First-principles data

Measurements on CSTi2 (P63/mmc) find a density of 4.62 g/cm³ (211 MAX phase). CSTi2 in P6_3/mmc was studied in r2SCAN+rVV10, where its density equals 4.69 g/cm³, its energy above competing phases equals -55 meV/atom, its cohesive energy equals 6.61 eV/atom and its states at Fermi level equals 0.23 per eV per atom.
MgHgSeS in R3m was studied in r2SCAN+rVV10, where its density equals 5.44 g/cm³, its energy above competing phases equals 99 meV/atom and its cohesive energy equals 2.96 eV/atom.
Within r2SCAN+rVV10, Se5V in P-1 is found to have a density of 4.97 g/cm³, an energy above competing phases of 41 meV/atom and a cohesive energy of 3.47 eV/atom.
Within r²SCAN, Ba18CdO54Sr35 in P1 is found to have a density of 5.45 g/cm³, an energy above competing phases of 26 meV/atom and a cohesive energy of 5.20 eV/atom.
CHfTa in I-4m2 (treated as non-magnetic) was studied in r²SCAN, where its density equals 13.75 g/cm³, its cohesive energy equals 7.92 eV/atom and its states at Fermi level equals 0.564 per eV per atom.
PTe2Zr2 in R-3m was studied in r2SCAN+D4, where its density equals 6.12 g/cm³, its energy above competing phases equals -22 meV/atom and its states at Fermi level equals 0.33 per eV per atom.
Within PBE0, Sr7Mg16NiO24 in P1 is found to have a density of 4.12 g/cm³ and an energy above competing phases of 115 meV/atom.
Sr7Cu8TiO16 in I4/mmm was studied in r2SCAN+U, where its density equals 5.79 g/cm³, its energy above competing phases equals 133 meV/atom and its states at Fermi level equals 0.11 per eV per atom.
LiTe6Zr3 in P-3m1 was studied in optB86b-vdW, where its density equals 6.26 g/cm³, its energy above competing phases equals 9 meV/atom and its states at Fermi level equals 0.37 per eV per atom.
Within r²SCAN, AlCu2Ni3 in P-3m1 is found to have a density of 8.20 g/cm³, an energy above competing phases of 48 meV/atom, a cohesive energy of 4.46 eV/atom and a states at Fermi level of 0.59 per eV per atom.
Within r²SCAN, AlGaO2 in R-3m is found to have a density of 5.19 g/cm³, an energy above competing phases of 97 meV/atom, a cohesive energy of 5.44 eV/atom and a states at Fermi level of 0.01 per eV per atom.
Within r²SCAN, BiInTe in P-3m1 is found to have a density of 6.55 g/cm³, an energy above competing phases of 26 meV/atom, a cohesive energy of 2.62 eV/atom and a states at Fermi level of 0.01 per eV per atom.
Experiment gives AgCd2GaSe4 (orthorhombic wurtzite superstructure) a density of 5.763 g/cm³ (calculated from lattice parameters). Within r2SCAN+rVV10, AgCd2GaSe4 in Cm is found to have a density of 5.64 g/cm³, an energy above competing phases of 50 meV/atom and a cohesive energy of 3.03 eV/atom.
Ga4K2O7 in P-31m was studied in r2SCAN+rVV10, where its density equals 5.07 g/cm³, its energy above competing phases equals -22 meV/atom and its cohesive energy equals 4.71 eV/atom.
AgAs7In24Se24 in P1 was studied in r2SCAN+rVV10, where its density equals 5.41 g/cm³, its energy above competing phases equals 54 meV/atom and its cohesive energy equals 3.26 eV/atom.
AlInN2 in I-42d was studied in r2SCAN+rVV10, where its density equals 5.58 g/cm³, its energy above competing phases equals 31 meV/atom and its cohesive energy equals 4.88 eV/atom.